With DFT-r2SCAN, we obtain for interstitial O near the interface of amorphous SiO2 on amorphous InGaZnO4 (1.2 Å into the amorphous InGaZnO4 from interface 1, bonded to 1 In + 1 O at charge +2, bonded to 2 Ga + 1 In at charge -2) (remark: one site in one model; a metastable level in HSE06; the glass itself may hold the carrier; not converged with the cell's size; the same calculation in HSE06 missed its lab check) a (-1/-2) charge transition level above the a-InGaZnO₄ VBM of 0.76 eV.